Calculated properties

crystal & space group & functional & remark & result \\
\hline
Ag1 Mg4 Pd5 & P4/mmm & DFT (r2SCAN) & elastically unstable & single-crystal elastic constant C11 108 GPa; single-crystal elastic constant C12 123 GPa; single-crystal elastic constant C13 94.4 GPa; single-crystal elastic constant C33 155 GPa; single-crystal elastic constant C44 62.9 GPa; single-crystal elastic constant C66 68.7 GPa \\
Cu1 Ga1 Sc4 Zn2 & R-3m & DFT (r2SCAN) & - & size of the Zn NMR quadrupolar coupling CQ 1.04 MHz; maximum zinc nuclear quadrupole resonance (NQR) frequency 0.312 MHz; electric field gradient Vzz at Ga -0.70 ×10²¹ V/m²; electric field gradient asymmetry η at the gallium nucleus 0.00; size of the Ga NMR quadrupolar coupling CQ 2.88 MHz; maximum gallium nuclear quadrupole resonance (NQR) frequency 1.44 MHz \\
SrCu2Au3 & P6/mmm & DFT (r2SCAN) & - & R(450 nm) 50 %; R(550 nm) 55 %; R(633 nm) 69 %; R(650 nm) 73 % \\
SrYNi2P2 & P63/mmc & DFT (r2SCAN) & metallic, and in good metals electrons carry most of the heat & B/G ratio 1.89; longitudinal elastic wave velocity (vl) 5.75 km/s; S-wave velocity VS 3.21 km/s; Debye velocity 3.57 km/s; Debye characteristic temperature 403 K; minimal lattice thermal conductivity (k_min) 0.97 W/(m K) \\
O12 Se2 Tl1 V3 & P6_3 & r2SCAN+rVV10 & - & B/G ratio 1.76; longitudinal elastic wave velocity (vl) 4.11 km/s; S-wave velocity VS 2.33 km/s; Debye velocity 2.59 km/s; Debye characteristic temperature 324 K; minimal lattice thermal conductivity (k_min) 0.86 W/(m K) \\
MnRhTiSe4 & Cm & DFT (r2SCAN) & - & N_3d(EF) of Mn in states/(eV·Mn atom) 0.20; N_4d(EF) of Rh in states/(eV·Rh atom) 0.60; N_3d(EF) of Ti in states/(eV·Ti atom) 0.60; N_4p(EF) of Se in states/(eV·Se atom) 0.14 \\
Ba2Sn2Sb3 & C2/m & r2SCAN+rVV10 & - & electron occupation of the 5p subshell per barium atom 6.0; barycentre of the filled part of the Ba 5p band referenced to the Fermi energy -14.29 eV; electron occupation of the 5s subshell per tin atom 1.7; barycentre of the filled part of the Sn 5s band referenced to the Fermi energy -7.18 eV; electron occupation of the 5p subshell per tin atom 2.5; electron occupation of the 5s subshell per antimony atom 1.7 \\
Ag3 Ga2 In2 & C2/m & DFT (r2SCAN) & - & ratio of absorption cross-section to particle volume for a small sphere suspended in water at wavelengths of 400 to 700 nm 9.6 μm²/μm³; ratio of absorption cross-section to particle volume for a small sphere suspended in water at wavelengths of 700 to 1350 nm 3.0 μm²/μm³ \\